First-principles data

formula; space group; case; method; remark; result
amorphous 2:1:3 indium-gallium-zinc oxide; -; "O atom (bonded to 3 In and 1 Zn; 3.03 Å from the defect) at an O vacancy holding two H (charge 0; as two H on metals; the missing O was bonded to 1 In and 2 Zn; nearest metals Zn at 2.2 Å, In at 2.2 Å, Zn at 2.4 Å, In at 2.9 Å and Zn at 3.2 Å)"; HSE06 on r²SCAN geometries; "such values missed their lab check; a learned potential made the glass"; C_Q (e²qQ/h) of ¹⁷O 2.70 MHz
LiAl; Fd-3m; randomly placed Al atoms on Li sites, 6.2 per 100 lattice sites, or 12% of the Li sites; DFT (PBEsol); a cell changed shape, which a film might not allow; "calculated density 1.88 g cm⁻³; volumetric strain with respect to the ideal crystal with an equal number of sites (error bar of at least 0.5 percentage points) 1.1 %"
amorphous SiO₂ surface with an OH density of 4.1 nm⁻²; -; "reaction O-H* + HfCp(NMe2)3 → O-Hf(C5H5)(NMe2)2* + HNMe2 (HfCp(NMe2)3 = (cyclopentadienyl)tris(dimethylamido)hafnium) at a full inhibitor layer of benzotriazole (bound by benzotriazole + OH* → C6H4N3* + H2O; 2.1 per nm²), less one molecule per cell,, surface cell area 1.45 nm²"; rev-vdW-DF2//r²SCAN+rVV10; "not checked against measurements; one patch of a glass that a learned potential made; the reference layer relaxed to a lower form; the slab has a lower form"; "final-state energy with products adsorbed, relative to reactants at infinite separation -1.41 eV; E(separated products) − E(separated reactants) -1.26 eV"
the gas-phase dissociative electron attachment e⁻ + ZnEt(nBu) → Zn(nBu)⁻ + C2H5; -; -; PBE0-D3(BJ)//ωB97X-D3(BJ); not checked against measurements; thermochemical threshold at 0 K 1.99 eV
GaAs; F4̄3m; Ge substituting for As at an intrinsic stacking fault (ISF) on (111), q = -1; r²SCAN (VASP); "not checked against measurements; uncertain by about 0.005 eV from the potential step across the fault"; "dopant segregation energy at the site closest to the fault plane, taken from the side of the polar fault with the lower dopant energy, negative values meaning segregation is favored 0.020 eV; dopant segregation energy at the most favorable site near the fault, taken from the side of the polar fault with the lower dopant energy, negative values meaning segregation is favored 0.008 eV"
amorphous InZnO_x (In/Zn = 1/3); -; "O atom (neighbours Zn at 2.02 Å (which has 4 O), Zn at 2.04 Å (4 O), In at 2.13 Å (5 O), In at 2.57 Å (6 O), In at 2.62 Å (5 O); 1.77 Å from the defect) at an O vacancy (charge +2; the missing O was bonded to 3 In and 1 Zn; nearest metals In at 2.0 Å, In at 2.2 Å, In at 2.6 Å, Zn at 2.8 Å and Zn at 2.9 Å)"; LAK with a full core hole on r²SCAN geometries; "such values missed their lab check; a learned potential made the glass; includes a lasting rearrangement of the glass"; "E_onset(with defect) − E_onset(without defect) for the same atom's O K-edge absorption -0.76 eV; O K-edge NEXAFS centroid shift referenced to the same atom without the defect -0.08 eV"
monolayer SnS₂ on monolayer HfS₂ in antiparallel AbC BaC stacking; -; atomic planes listed from the bottom, A/B/C for anions, layers strained to share one in-plane unit cell; optB86b-vdW; not checked against measurements; "E_v vs. top-surface vacuum level -6.587 eV; conduction band minimum relative to the top vacuum level -5.452 eV"
ordered InAs₀.₂₅P₀.₇₅; P4̄3m; C in an interstitial position, chemically ordered alloy; r²SCAN+rVV10 with HSE06 band edges; a lower state may be missing; "(+/0) charge transition level above the VBM 0.54 eV; (+/0) charge transition level below the CBM 0.60 eV"
C dangling bond back-bonded to three Si atoms near the interface of SiO₂ on the polar faces of 4H-SiC (model 2); -; 0.8 Å into the 4H-SiC from interface 2, the C face, (000-1), of 4H-SiC against SiO2, total charge 0, reaction: C• + H2 → C-H + H; hybrid DFT (HSE06); "one path at one site in one model; this method missed its lab check"; "forward barrier height 0.40 eV; activation energy of the reverse reaction 0.43 eV; ΔE = E_final − E_initial -0.03 eV"
Ta at the Σ7 (321)[1̄11] STGB of bcc Mo; -; substitutional at a Mo site 2.3 Å from the GB plane, one solute per 0.93 nm²; DFT (r2SCAN); this method missed its lab check; segregation energy relative to a substitutional site in bulk Mo (negative = favorable segregation) 0.00 eV
tetragonal (P42/nmc) Hf0.5Zr0.5O2 with Si on 3.12% of the cation sites; -; stress-free, one quasi-random Zr16Hf15SiO64 cell; DFT (PBEsol); not checked against measurements; one third of the trace of the optical dielectric tensor 5.34
C; Fd-3m; B on C's site next to a vacancy of C, charge 0, spin 1/2, about Cs symmetry, nucleus: C with 4 C at 1.53 to 1.55 Å, 2.43 Å from the atom with the most spin, mean of 2 alike; hybrid DFT (HSE06); may be spin-contaminated; "carbon-13 contact hyperfine coupling 26.4 MHz; dipolar ¹³C hyperfine coupling constant T (A∥ = a_iso + 2T) 4.23 MHz; Voronoi spin population of the atom 0.032 electrons; s-orbital spin population in the atom's PAW sphere 0.004 electrons; p contribution to the site's PAW-sphere spin magnetisation 0.021 electrons"